Computed values

zinc monoxide, copper–lithium defect pair (Cu_{Zn}–Li_{Zn}), spin-1/2 center with charge -1, near-Cs symmetry
functional: PBEsol on HSE06 geometries
total spin population on the Cu atoms: 0.59 electrons
total spin population on the Li atoms: 0.00 electrons
total spin population on the O atoms: 0.37 electrons
total spin population on the Zn atoms: 0.03 electrons

amorphous In-Ga-O with In:Ga = 1:2, In atom (bonded to 7 O; 3.56 Å from the defect) at an O vacancy (charge +2; the missing O was bonded to 2 Ga; nearest metals Ga at 2.2 Å, Ga at 2.7 Å, Ga at 2.9 Å, In at 3.4 Å and In at 3.5 Å)
functional: r²SCAN
remark: such values missed their lab check, which had only other elements; a learned potential made the glass
QCC C_Q for In-115: -53 MHz
asymmetry parameter η of the electric field gradient tensor: 0.73

hafnium metal (P6_3/mmc), V substituting for Hf at the I2 intrinsic stacking fault on (0001)
functional: PBEsol on r2SCAN geometries
remark: not checked against measurements; this method finds another magnetic state
E_seg at the site nearest the fault plane, negative for binding: -0.069 eV
segregation energy at the lowest-energy site near the fault (negative = bound): -0.093 eV

SiO2(101) (α-cristobalite, 4.9 single silanols/nm²), band of the O-H stretch of weakly hydrogen-bonded OH bonded to Hf (one mode per cell) at the reacting site before the step O-Hf(C5H5)(OH)2* + H2O → O-Hf(OH)3* + CpH (earlier: HfCp(NMe2)3 binds at O-H and loses NMe2 as HNMe2, then H2O replaces the grafted group's NMe2 with OH, releasing HNMe2 (twice)), cell covering 1.6 square nanometres
functional: rev-vdW-DF2
remark: such values missed their lab check in r2SCAN+rVV10
ν̃_harm: 3581 cm⁻¹

solid Ca(C12H26O6)(hfac)2 (C12H26O6 has SMILES COCCOCCOCCOCCOCCOC), hypothetical C2/c molecular crystal with 4 formula units in the primitive cell, packing taken from the Ba analog
functional: rev-vdW-DF2
remark: this method missed its lab check on differences between like compounds; this functional's sublimation energies depend on the pseudopotentials
vibrationless sublimation energy Δ_subE at 0 K: 143.1 kJ mol⁻¹
Δ_subH at 298 K (approximated by static Δ_subE − 2RT): 138.1 kJ mol⁻¹
E(unrelaxed isolated molecule) − E(crystal per molecule): 162.7 kJ mol⁻¹
energy of the gas-phase optimised molecule relative to the isolated molecule in its crystal conformation: -19.6 kJ mol⁻¹

o-hafnium dioxide (Pca2_1), silicon–zirconium defect pair (Si_{Hf}–Zr_{Hf}), charge +1, spin 1/2, about C1 symmetry, nucleus: Hf with 7 O at 2.10 to 2.24 Å, 3.62 Å from the atom with the most spin
functional: PBEsol on HSE06 geometries
remark: the electron may be partly the host's own; the isotropic part lacks core polarization
isotropic hyperfine coupling constant of ¹⁷⁷Hf: -9.19 MHz
¹⁷⁷Hf dipolar HFC A_dip (A∥ = A_iso + 2A_dip): 0.18 MHz

balanced reaction PtF6(g) + 3 CH3CH(CH3)OH(g) ⟶ Pt(s) + 6 HF(g) + 3 CH3C(CH3)O(g)
functional: r2SCAN+rVV10//rev-vdW-DF2
remark: this method missed its lab check, putting depositions too far uphill
ΔE_el for the reaction: -6.21 eV
ΔG_rxn (200 °C, each gas at 1 bar): -10.16 eV
ΔG_rxn (300 °C, each gas at 1 bar): -10.91 eV
ΔG_rxn (400 °C, each gas at 1 bar): -11.66 eV

dissociation of adsorbed N2H4 into 2 adsorbed NH2 on Ru(0001) with 5.9 preadsorbed CH3 per nm², 1.02 nm² of surface per periodic cell
functional: optB88-vdW//rev-vdW-DF2
remark: the same calculation in rev-vdW-DF2 missed its lab check on clean surfaces' barriers
activation barrier relative to the adsorbed reactant: 0.24 eV
reverse activation barrier from the separately adsorbed products: 2.01 eV
change in transition-state energy from the clean surface, with both energies relative to the gas: 0.30 eV

amorphous In-Ga-O with In:Ga = 2:1, O atom (bonded to 2 In and 1 Ga at 1.91 to 2.12 Å), melt-quench model no. 5, without defects
functional: r²SCAN
remark: such values missed their lab check; a learned potential made the glass
¹⁷O C_Q: 3.02 MHz
asymmetry parameter η of the electric field gradient tensor: 0.72

Sn on Ta's site in amorphous Ta4N, mean over sites
functional: PBEsol on r2SCAN geometries
remark: not checked against measurements; a learned potential made the glass
E_sub (vs. bulk Sn and bulk Ta): 1.34 eV

In2O3 (amorphous), In atom (with a share of the trapped electrons; neighbours O at 2.08, 2.09, 2.15 and 2.47 Å; nearest metal In at 2.82 Å; 4.18 Å from the defect) at interstitial H (charge -1; as a hydroxyl; nearest metals In at 2.5 Å, In at 2.6 Å, In at 2.8 Å, In at 2.9 Å and In at 3.3 Å)
functional: r2SCAN ΔSCF
remark: not checked against measurements; a learned potential made the glass; it may ionize in a larger cell; metals trap two of the electrons, and in HSE06 such forms are almost never as stable as charge +1; without the cell's charged background, about 0.2 eV higher per unit of positive charge
XPS chemical shift ΔE_b of the In 3d level relative to its mean in the defect-free film: -0.28 eV

rutile tin(IV) oxide (P4_2/mnm), indium at the tin position (In_{Sn}), charge 0, spin 1/2, about Cs symmetry, nucleus: O with 2 Sn at 2.15 to 2.17 Å and 1 In at 2.29 Å, with the most spin
functional: HSE06
¹⁷O A-tensor eigenvalue of smallest magnitude: 78.2 MHz
intermediate-magnitude principal value of the ¹⁷O hyperfine tensor: 79.6 MHz
¹⁷O principal hyperfine coupling constant (largest in magnitude): -313 MHz
core-polarisation term of the isotropic ¹⁷O HFCC: 112 MHz